crystal; space group; case; theory; remark; result
Ga₄AlP₄Sb; Imm2, No. 44; -; DFT (LDA); -; orientationally averaged effective hole mass (harmonic average) 0.299 mₑ
lanthanum cobalt silver silicide La₂CoAg₃Si₄; C222, No. 21; -; DFT-PBEsol; not the ground state; net spin moment 0.07 μB per atom
CaNbOsGa intermetallic; F4̄3m, No. 216; -; DFT-r2SCAN; -; effective mass of electrons 0.19 mₑ
FePtNi10; C2/m; -1.6% uniaxial strain along [010]; DFT-HSE06; -; calculated E_gap 0.00 eV